| Formula | Symmetry | Theory | Density [g/cm³] | Energy above competing phases [meV/atom] |
|---|---|---|---|---|
| MnTcI$_6$ | P$\bar{6}$2m | r2SCAN+U+rVV10 | 5.22 | 38 |
| Cr7WO12 | R-3 | r2SCAN+U | 6.15 | 42 |